{"formula": "CaYGaSi", "sg": "Amm2", "xc": "DFT-r2SCAN", "theoretical density [g/cm³]": 3.978, "average distance from each atom to its closest neighbor [Å]": 2.795, "unit cell dimension a [Å]": 3.995, "length of lattice vector b [Å]": 4.397, "c lattice constant [Å]": 10.78, "average of the 7 shortest interatomic distances from the Y site [Å]": 3.086}
{"formula": "Ni5Pd", "sg": "R32", "xc": "DFT-r2SCAN", "theoretical density [g/cm³]": 9.703, "average distance from each atom to its closest neighbor [Å]": 2.483, "unit cell dimension a [Å]": 4.348, "c lattice constant [Å]": 12.54, "average of the 12 shortest interatomic distances from the Ni site [Å]": 2.526}
{"formula": "Sr2TlInBrCl5", "sg": "P1", "xc": "DFT-r2SCAN", "theoretical density [g/cm³]": 3.599, "average distance from each atom to its closest neighbor [Å]": 2.945, "unit cell dimension a [Å]": 7.736, "length of lattice vector b [Å]": 7.821, "c lattice constant [Å]": 7.890, "average distance d_avg from Br to the 4 nearest atoms [Å]": 3.172}
{"formula": "SiS2F5", "sg": "C2/m", "xc": "r²SCAN+D3(BJ)", "theoretical density [g/cm³]": 2.740, "average distance from each atom to its closest neighbor [Å]": 1.779, "length of lattice vector b [Å]": 3.391, "β (conventional cell) [degrees]": 93.19, "average of the 4 shortest interatomic distances from the S site [Å]": 2.417}